Tl2MgPaSe4 (P2/m)
functional: r²SCAN+rVV10
calculated band gap: 0.58 eV

BaYAu2Sb2 (P-3m1), 197Au Mössbauer spectrum
functional: r²SCAN+rVV10
quadrupole splitting (Au): 2.73 mm/s
field gradient Vzz (Au): 25.7 ×10²¹ V/m²
field gradient's asymmetry (Au): 0.00

Nb2MoO8 (P1), Tm(Nb), site 1a at 0.37 0.13 0.26, in the growth that favours it most
functional: r²SCAN with HSE06 band edges
formation energy with Fermi level at valence band top (charge +2): 1.95 eV
formation energy with Fermi level at valence band top (charge +1): 2.45 eV
formation energy with Fermi level at valence band top (charge -2): 6.58 eV

Au2CuAl (P4/mmm)
functional: r2SCAN
field gradient Vzz (Au): -8.49 ×10²¹ V/m²
field gradient's asymmetry (Au): 0.41
quadrupole coupling size (Au): 112 MHz
highest NQR line (Au): 57.7 MHz

BiSb3S6 (P21/m), n-type carriers
functional: r²SCAN+SOC
remark: The undoped crystal's own electrons and holes change the coefficient by 10 μV/K or more up to 10¹⁸ per cm³ at 900 K, and the second set's often at heavier doping and lower temperature too. Those values hang on the gap, and on giving electrons and holes the same relaxation time. r2SCAN usually makes a gap too narrow. HSE06 gives these bands a gap of 1.24 eV
Seebeck coefficient at 300 K (doping 1e+21 per cm³): -19 μV/K

Ti2FeIr2CuAl2 (P-4m2)
functional: r²SCAN+SOC
orbital moments (spins along c, Fe): 0.047 μB
orbital moments (spins along a, Fe): 0.041 μB

Lu2Co12P7 (P-6)
functional: r²SCAN+SOC
magnetic anisotropy constant: 0.051 MJ/m³
magnetic anisotropy energy: 0.013 meV per magnetic atom

InVO4-V, O(i), in the growth that favours it most
functional: r²SCAN with HSE06 band edges
formation energy with Fermi level at valence band top (charge +3): 0.35 eV
formation energy with Fermi level at valence band top (charge +2): 1.11 eV

ordered Ta0.5Nb0.5Ni2Ir (Amm2), 193Ir Mössbauer resonance
functional: r2SCAN
quadrupole splitting (Ir): 2.40 mm/s
field gradient Vzz (Ir): 15.5 ×10²¹ V/m²
field gradient's asymmetry (Ir): 0.19

RuSi2 (Cmce)
functional: GW (G₀W₀@r²SCAN)
calculated band gap with spin-orbit coupling: 0.91 eV

Y4C2O (Imma)
functional: r2SCAN
states at Fermi level: 0.24 per eV per atom
unenhanced Sommerfeld coefficient: 3.99 mJ/(mol K²)

Sn2Sb2Te4S (P-3m1)
functional: HSE06+SOC
undoped Seebeck coefficient with scattering by density of states (600 K): 19 μV/K
undoped Seebeck coefficient with scattering by density of states (900 K): 8 μV/K

Y2Ir2Ag (Immm), 193Ir Mössbauer resonance
functional: r2SCAN
quadrupole splitting (Ir): 3.58 mm/s
field gradient Vzz (Ir): 20.6 ×10²¹ V/m²
field gradient's asymmetry (Ir): 0.90

RbAuPaTe3 (Cmcm), 197Au Mössbauer resonance
functional: r²SCAN+rVV10
quadrupole splitting (Au): -0.53 mm/s
field gradient Vzz (Au): -4.96 ×10²¹ V/m²
field gradient's asymmetry (Au): 0.05

Ta2C(01-11) (P-3m1) on SiO2(100) (I-42d)
functional: r²SCAN+rVV10
remark: this method failed a lab check: work of separation
work of separation: 1.58 J/m²

Ba9In4H (I4/m)
functional: r2SCAN
field gradient Vzz (In): 5.31 ×10²¹ V/m²
field gradient's asymmetry (In): 0.56
quadrupole coupling size (In): 99.1 MHz
highest NQR line (In): 16.1 MHz
field gradient Vzz (H): 0.01 ×10²¹ V/m²

Na2LuMoO4(PO4) (Ibca), Nb on Mo's site, in the growth that favours it most
functional: r²SCAN with HSE06 band edges
formation energy with Fermi level in mid gap: 1.24 eV

Li4Ba3Sn8 (C2/m), p-type carriers
functional: HSE06+SOC
Seebeck coefficient at 300 K (doping 1e+20 per cm³): -34 μV/K

SrZrF6 (Cmme), Nb(Zr)
functional: r²SCAN with HSE06 band edges
transition level above valence band (+1/0): 5.78 eV
transition level below conduction band (+1/0): 2.94 eV
transition level below conduction band (0/-1): 1.56 eV

Ag2AuZn6 (C2/m), 197Au Mössbauer spectrum
functional: r2SCAN
quadrupole splitting (Au): 1.59 mm/s
field gradient Vzz (Au): 14.7 ×10²¹ V/m²
field gradient's asymmetry (Au): 0.34

PbSe(110) (Fm-3m) on a RbDyS2(10-14) (R-3m) substrate
functional: r²SCAN+rVV10 with HSE06 band edges
remark: 4f levels left out; this method missed its lab check
conduction offset (film less substrate): -1.79 eV

CoV5O12 (P1)
functional: r²SCAN+U
rms displacement at 298 K (Co, a): 0.094 Å
rms displacement at 298 K (Co, b): 0.083 Å
rms displacement at 298 K (Co, c): 0.082 Å
rms displacement at 298 K (V, a): 0.080 Å
rms displacement at 298 K (V, b): 0.087 Å
rms displacement at 298 K (V, c): 0.087 Å

Hf2Ti3In3 (Immm)
functional: r2SCAN
Curie Weiss temperature: 7.9 K

Ce3Ir2Cu2Si4 (Immm), 193Ir Mössbauer resonance
functional: r2SCAN
quadrupole splitting (Ir): -0.97 mm/s
field gradient Vzz (Ir): -6.28 ×10²¹ V/m²
field gradient's asymmetry (Ir): 0.13